1. corundum-type vanadium sesquioxide (R-3c, No. 167): DFT (PBEsol) electronic density of states near the Fermi level (within about 0.4 eV) 0.513 states/eV per atom, spin polarisation of the electronic states near the Fermi level 23.08 %, highest spin moment of any atom 0.870 Bohr magnetons; vs lab value: ordered moment = 1.2 μB (for V)
2. Ni3Ag3Sn2 (Pmm2), neutral Ni-on-Sn antisite (site 2 of 2), 32-atom cell: HISS electronic density of states near the Fermi level (within about 0.4 eV) 0.369 states/eV per atom
3. platinum: HSE12s electronic density of states near the Fermi level (within about 0.4 eV) 1.234 states/eV per atom
4. Li3ScBi2 (C2/m, No. 12): GAM (remark: doubtful: the average over energy may be far from the value at the Fermi level itself, and can even change the other way) electronic density of states near the Fermi level (within about 0.4 eV) 0.275 states/eV per atom
5. Ba2Ag4Bi3Sb (C222, No. 21): hybrid DFT (HSE06) electronic density of states near the Fermi level (within about 0.4 eV) 0.282 states/eV per atom
6. ScIr2Co (C2/m, No. 12): DFT (r2SCAN) electronic density of states near the Fermi level (within about 0.4 eV) 0.918 states/eV per atom, spin polarisation of the electronic states near the Fermi level -10.09 %, shear modulus (VRH average) 79.83 GPa, E_VRH 210.9 GPa, highest spin moment of any atom 2.048 Bohr magnetons, isotropic Poisson ratio (VRH) 0.321
7. Ti3C2N (C2/m, No. 12), hafnium replacing titanium (Hf_Ti) (site 2 of 2), substituted fraction x = 1/15: TM electronic density of states near the Fermi level (within about 0.4 eV) 0.260 states/eV per atom
8. RuCu4Au4 (I4/mmm, No. 139): DFT (r2SCAN) electronic density of states near the Fermi level (within about 0.4 eV) 0.587 states/eV per atom, spin polarisation of the electronic states near the Fermi level -44.81 %, highest spin moment of any atom 1.331 Bohr magnetons
9. rock salt gallium telluride (Fm-3m, No. 225), germanium replacing gallium (Ge_Ga), substituted fraction x = 1/27: r2SCAN+SOC (remark: doubtful) electronic density of states near the Fermi level (within about 0.4 eV) 0.460 states/eV per atom
10. EuAg4In8 (C2/m, No. 12), gold replacing silver (Au_Ag), substituted fraction x = 1/8: hybrid DFT (HSE06) electronic density of states near the Fermi level (within about 0.4 eV) 0.304 states/eV per atom, spin polarisation of the electronic states near the Fermi level 0.48 %, net spin magnetization integrated over the cell 14.12 Bohr magnetons, highest spin moment of any atom 7.029 Bohr magnetons
11. AgCu7 (Fmmm), Au substituting for Ag, 1 in 4: vdW-DF2 electronic density of states near the Fermi level (within about 0.4 eV) 0.311 states/eV per atom
12. TiMo2GaC2 (P6_3/mmc, No. 194): r2SCAN+D3(BJ)-ATM electronic density of states near the Fermi level (within about 0.4 eV) 0.414 states/eV per atom
13. Pd5SnGe (P4/mmm, No. 123), magnesium replacing tin (Mg_Sn), substituted fraction x = 1/4: DFT (PBEsol) electronic density of states near the Fermi level (within about 0.4 eV) 0.259 states/eV per atom
14. ordered Hf0.75Zr0.25S1.25Te0.75 (P3m1, No. 156), antimony replacing tellurium (Sb_Te) (site 3 of 3), substituted fraction x = 1/12: DFT-LDA electronic density of states near the Fermi level (within about 0.4 eV) 0.239 states/eV per atom
15. tetragonal spinel ZnV2O4, gallium replacing vanadium (Ga_V), substituted fraction x = 1/8: DFT (PBEsol) electronic density of states near the Fermi level (within about 0.4 eV) 0.543 states/eV per atom, spin polarisation of the electronic states near the Fermi level -1.16 %, net spin magnetization integrated over the cell 1.435 Bohr magnetons, highest spin moment of any atom 1.470 Bohr magnetons
16. Zr2IrNi3Si4 (P-4m2, No. 115), tantalum replacing zirconium (Ta_Zr), substituted fraction x = 1/8: HSE12s electronic density of states near the Fermi level (within about 0.4 eV) 0.257 states/eV per atom